Computed values

Compound & Space group & System & Theory & Remark & Result & measured \\
\hline
CuGa3As2Te2 & P-4m2 & - & DFT-HSE06 & - & calculated max. energy gap near E$_{F}$ 0.884 eV; calculated energy gap between occupied and unoccupied states 0.884 eV & - \\
K$_{11}$SrNa$_{4}$Ag$_{8}$As$_{8}$ & Cm, #8 & - & DFT-r2SCAN & - & calculated max. energy gap near E$_{F}$ 1.110 eV; calculated energy gap between occupied and unoccupied states 0.000 eV & - \\
CaAgSeCl & R-3m & Pb substituting for Ag, 1 in 8 & DSH & - & calculated max. energy gap near E$_{F}$ 2.582 eV; calculated energy gap between occupied and unoccupied states 0.361 eV; total spin magnetic moment of the cell 1 μ_B; highest spin moment of any atom 0.120 μ_B & - \\
NaMgIrH$_{6}$ & F$\bar{4}$3m, #216 & neutral Na on the Mg site, 36-atom cell & DD-r2SCANH & - & calculated max. energy gap near E$_{F}$ 3.875 eV; calculated energy gap between occupied and unoccupied states 0.000 eV; total spin magnetic moment of the cell 1 μ_B; highest spin moment of any atom 0.086 μ_B & - \\
Li$_{2}$TiF$_{6}$ (lithium hexafluorotitanate) & P$\bar{3}$1m, #162 & O dopant on a F site, 2.78% O & DFT-HSE06 & doubtful & calculated max. energy gap near E$_{F}$ 3.597 eV & - \\
In3GaSe3S & R3m & neutral S-on-Se antisite (site 3 of 3), 32-atom cell & r2SCANh & - & calculated max. energy gap near E$_{F}$ 1.383 eV; calculated energy gap between occupied and unoccupied states 1.383 eV & - \\
Ga$_{2}$AlP$_{3}$ & P$\bar{4}$m2, #115 & - & DFT-PBEsol & - & calculated max. energy gap near E$_{F}$ 1.445 eV; calculated energy gap between occupied and unoccupied states 1.445 eV & - \\
Zn$_{4}$STe$_{3}$ & R3m, #160 & I dopant on a Te site (site 2 of 3), 1 in 12 & DFT-HSE06 & - & calculated max. energy gap near E$_{F}$ 1.140 eV; calculated energy gap between occupied and unoccupied states 0.000 eV & - \\
Sn$_{2}$Ge$_{2}$SeTe$_{3}$ & R3m, #160 & neutral Se vacancy, 32-atom cell & DFT-HSE06 & - & calculated max. energy gap near E$_{F}$ 0.368 eV & - \\
Cs$_{3}$CdCl$_{5}$ & I4/mcm, #140 & neutral Cl vacancy (6-fold site), 36-atom cell & PBE0-1/3 & doubtful & calculated max. energy gap near E$_{F}$ 2.883 eV & - \\
Sr$_{3}$BeN$_{2}$O & P4/mmm, #123 & - & MS1 & - & calculated max. energy gap near E$_{F}$ 1.444 eV; calculated energy gap between occupied and unoccupied states 1.444 eV & - \\
KNa$_{2}$AsI$_{6}$ & R3, #146 & - & DFT-HSE06 & - & calculated max. energy gap near E$_{F}$ 3.378 eV; calculated energy gap between occupied and unoccupied states 3.378 eV & - \\
Ca$_{6}$Sn$_{2}$O & Fm$\bar{3}$m, #225 & Mn dopant on a Sn site, 1 in 8 & DFT-HSE06 & doubtful: the k-mesh, or the interpolation on it, may be too coarse & calculated max. energy gap near E$_{F}$ 0.321 eV; calculated energy gap between occupied and unoccupied states 0.321 eV; total spin magnetic moment of the cell 1 μ_B; highest spin moment of any atom 4.199 μ_B & - \\
Cu2CdSiS4 & Pmn21 & Co substituting for Cd, 1 in 4 & DFT-HSE06 & - & calculated max. energy gap near E$_{F}$ 2.268 eV; calculated energy gap between occupied and unoccupied states 2.268 eV; total spin magnetic moment of the cell 3 μ_B; highest spin moment of any atom 2.592 μ_B & undoped Cu2CdSiS4 (orthorhombic, Pmn21): band gap 2.45 eV \\
Ba$_{2}$LaNbO$_{6}$ & C2/m, #12 & - & HISS & - & calculated max. energy gap near E$_{F}$ 5.377 eV; calculated energy gap between occupied and unoccupied states 5.377 eV & - \\
Pb$_{4}$SnS$_{4}$Se & Cm, #8 & - & DFT-HSE06 & - & calculated max. energy gap near E$_{F}$ 0.632 eV; calculated energy gap between occupied and unoccupied states 0.632 eV & - \\
WAlO4 & C2/m & B substituting for Al, 1 in 8 & DFT-HSE06 & doubtful: the cells may differ in a second way, such as a distortion that only some of them made, so their differences needn't come from the stated change & calculated max. energy gap near E$_{F}$ 2.031 eV; calculated energy gap between occupied and unoccupied states 2.031 eV & - \\
MgCd2Zn3Te6 & Pmm2 & neutral Zn vacancy (site 3 of 3), 24-atom cell & DFT-HSE06 & doubtful: the moment doesn't fit the electron count, so bands are partly filled on this k-mesh & calculated max. energy gap near E$_{F}$ 1.562 eV; calculated energy gap between occupied and unoccupied states 0.000 eV; total spin magnetic moment of the cell 1.25 μ_B; highest spin moment of any atom 0.246 μ_B & - \\
Sr2ZrTiO6 & C2/m & Ag substituting for Sr, 1 in 6 & sX-LDA & - & calculated max. energy gap near E$_{F}$ 2.330 eV; calculated energy gap between occupied and unoccupied states 1.186 eV; total spin magnetic moment of the cell 1 μ_B; highest spin moment of any atom 0.250 μ_B & - \\
cubic BaSnO3 & Pm-3m & Si substituting for Sn, 1 in 8 & mBEEF & - & calculated max. energy gap near E$_{F}$ 1.245 eV; calculated energy gap between occupied and unoccupied states 1.245 eV & BaSnO3 (cubic perovskite, Pm-3m): band gap 2.99 eV (single crystal, 298 K, indirect, melt-grown, undoped, optical absorption) \\
YInSe$_{2}$ & R3m, #160 & neutral In on the Se site (3-fold site), 28-atom cell & DFT-PBEsol & doubtful: a label or description may not fit the structure that was computed & calculated max. energy gap near E$_{F}$ 0.265 eV & - \\
RhBiS & P2$_{1}$3, #198 & - & evGW0@PBEsol & - & calculated max. energy gap near E$_{F}$ 0.887 eV; calculated energy gap between occupied and unoccupied states 0.887 eV & - \\
Sc$_{2}$Al$_{3}$N$_{5}$ & Imm2, #44 & neutral Al vacancy (site 1 of 2), 50-atom cell & DFT-PBEsol & - & calculated max. energy gap near E$_{F}$ 1.460 eV; calculated energy gap between occupied and unoccupied states 0.679 eV & - \\
MgAl$_{2}$TiO$_{6}$ & R3, #146 & S dopant on an O site (site 1 of 2), 1 in 24 & HLE17 & - & calculated max. energy gap near E$_{F}$ 2.400 eV; calculated energy gap between occupied and unoccupied states 2.400 eV & - \\